Q: What does SCAN give for B2 MnPd [No. 221] (-1.2% (001) biaxial strain) (remark: not the ground state)?
A: The density of states within about 0.2 eV of the Fermi level is 0.455 states/eV per atom, the spin polarisation near the Fermi level is -38.73 % and the largest spin moment on one atom is 4.164 μB.
Experiment gives unstrained MnPd (P4/mmm) an ordered moment of 4.4 μB (for Mn, neutron diffraction).

Q: What does MACE-MPA-0 (machine-learned potential) give for Mg2CdHgS3Se [Pm]?
A: The bulk modulus is 49 GPa.

Q: What does HLE17 give for Mg2ZnCdPt2O8 [No. 44] (-0.5% uniaxial deformation along [010])?
A: The theoretical band gap is 1.64 eV.

Task: estimate the HSE06 result for RbSnAs [No. 160] (in the unit cell of KSnAs).
Answer: theoretical band gap 0.96 eV